DFT results

At the r²SCAN level, Sc3HfCu2 (P4mm) shows a Sc 3d PDOS at E_F (states/eV/Sc atom) of 1.03, a Hf 5d PDOS at E_F (states/eV/Hf atom) of 1.32 and a Cu 3d PDOS at E_F (states/eV/Cu atom) of 0.13.
At the HSE level, SrRhTeO6 (P-31c) shows a largest unsigned sphere-projected magnetic moment among rhodium sites of 0.55 Bohr magnetons and a largest unsigned sphere-projected magnetic moment among oxygen sites of 0.12 Bohr magnetons.
At the r²SCAN level, ScTi3Ga3 (P6_3/m) shows a mean Bader effective charge Q_B of Sc of 1.42 e, a mean Bader effective charge Q_B of Ti of 0.67 e and a mean Bader effective charge Q_B of Ga of -1.14 e.
According to r²SCAN, RbInZrF6 (P-31c) has a V_zz at the Rb nucleus of 1.34 ×10²¹ V/m², a Rb quadrupolar asymmetry parameter η_Q of 0.00, a Rb quadrupolar coupling constant C_Q (absolute value) of 4.34 MHz, a highest ν_NQR(Rb) of 2.17 MHz, a V_zz at the In nucleus of 3.57 ×10²¹ V/m² and an In quadrupolar asymmetry parameter η_Q of 0.00.